Computed values

Task: estimate the DFT-HSE06 result for Al on Hf's site next to interstitial Cu in monoclinic HfO2 (P21/c) (charge +1, spin 1/2, about C1 symmetry, nucleus: Hf with 7 O at 2.04 to 2.22 Å, 3.88 Å from the atom with the most spin) (remark: hardly checked against measurements for such a metal; the isotropic part lacks core polarization).
Answer: A_iso(¹⁷⁷Hf) 3.08 MHz and axial part (A∥ − A_iso)/2 of the ¹⁷⁷Hf hyperfine tensor 0.73 MHz

Q: What does r2SCAN+rVV10 give for a single Mn adatom on clean TaC(100)?
A: The dTS(ad–C), shortest, lowest-barrier hop is 2.47 Å, the height above the topmost atom of the clean surface at the saddle point of the lowest-barrier hop is 1.97 Å, the QTAIM (Bader) charge at the saddle point of the lowest-barrier hop is 0.29 e and the adatom local spin magnetic moment, magnitude, by Hirshfeld analysis at the saddle of the minimum-barrier hop is 4.62 μB.